transition-state theory on ωB97M-V//r²SCAN+rVV10 run on amorphous SiO₂ with 4.1 OH/nm², tetrakis(dimethylamido)hafnium adsorbed on a full inhibitor layer of methanesulfonic acid (bound by MeSO3H + OH* → CH3SO3* + H2O; 3.4 per nm²), in-plane cell area 1.45 nm² (remark: not checked against measurements; one patch of a glass that a learned potential made; the adsorbed precursor has a lower state, perhaps behind a barrier; the slab has a lower form; with estimated vibrations) finished: log10 k_des (k_des in s⁻¹) for desorption of the intact molecule at 150 °C = 11.4
transition-state theory on r²SCAN+rVV10 run on bare TiN(100), bis(ethylcyclopentadienyl)ruthenium adsorbed on a full inhibitor layer of hexafluoroacetylacetone (enol) (bound by Hhfac → C5HO2F6* + ½ H2; 2.8 per nm²), 1.78 nm² cell (remark: not checked against measurements; its electronic state is in doubt; with estimated vibrations) finished: log10 k_des (k_des in s⁻¹) for desorption of the intact molecule at 150 °C = 11.9
transition-state theory on rev-vdW-DF2//r²SCAN+rVV10 run on a-Si₃N₄ slab terminated by NH₂ (4.3 nm⁻²) and NH (4.3 nm⁻²), tricarbonyl(trimethylenemethane)ruthenium adsorbed on a full inhibitor layer of acetic acid (bound by AcOH + NH2* → C2H3O2* + NH3; 4.3 per nm²), less one molecule per cell,, in-plane cell area 1.16 nm² (remark: not checked against measurements; one patch of a glass that a learned potential made; the slab has a lower form; with estimated vibrations) finished: log10 k_des (k_des in s⁻¹) for desorption of the intact molecule at 150 °C = 12.5
transition-state theory on optB88-vdW//r²SCAN+rVV10 run on bare Ru(0001), bis(diethylamino)silane adsorbed on a full inhibitor layer of (dimethylamino)trimethylsilane (bound by SiMe3(NMe2) → SiC5H14N* + ½ H2; 1.9 per nm²), 1.57 nm² cell (remark: not checked against measurements; it binds more strongly between the inhibitors; with estimated vibrations) finished: log10 k_des (k_des in s⁻¹) for desorption of the intact molecule at 150 °C = 11.9
transition-state theory on rev-vdW-DF2//r²SCAN+rVV10 run on bare W(110), tetrakis(dimethylamido)hafnium adsorbed on a full inhibitor layer of methanethiol (bound by MeSH → CH3S* + ½ H2; 8.1 per nm²), 1.48 nm² cell (remark: not checked against measurements; with estimated vibrations) finished: log10 k_des (k_des in s⁻¹) for desorption of the intact molecule at 150 °C = 12.8
transition-state theory on r²SCAN+rVV10 run on amorphous Al2O3 with 7.2 OH per nm², bis(ethylbenzene)molybdenum adsorbed on a full inhibitor layer of acetic acid (bound by AcOH + OH* → C2H3O2* + H2O; 5.4 per nm²), less one molecule per cell,, 1.11 nm² cell (remark: not checked against measurements; one patch of a glass that a learned potential made; the reference layer relaxed to a lower form; the slab has a lower form; with estimated vibrations) finished: log10 k_des (k_des in s⁻¹) for desorption of the intact molecule at 150 °C = 12.0
transition-state theory on optB88-vdW//r²SCAN+rVV10 run on clean Cu(111), trimethylaluminium adsorbed on a full inhibitor layer of butanethiol (bound by BuSH → C4H9S* + ½ H2; 6.1 per nm²), in-plane cell area 1.48 nm² (remark: not checked against measurements; with estimated vibrations) finished: log10 k_des (k_des in s⁻¹) for desorption of the intact molecule at 150 °C = 11.7, log10 k_des (k_des in s⁻¹) for desorption of the intact molecule at 250 °C = 12.5, log10 k_des (k_des in s⁻¹) for desorption of the intact molecule at 350 °C = 13.0
transition-state theory on r²SCAN+rVV10 run on bare Mo(110), bis(tert-butylimido)bis(dimethylamido)molybdenum adsorbed on a full inhibitor layer of butanethiol (bound by BuSH → C4H9S* + ½ H2; 5.9 per nm²), less one molecule per cell,, 1.54 nm² cell (remark: not checked against measurements; its electronic state is in doubt; with estimated vibrations) finished: log10 k_des (k_des in s⁻¹) for desorption of the intact molecule at 150 °C = 12.6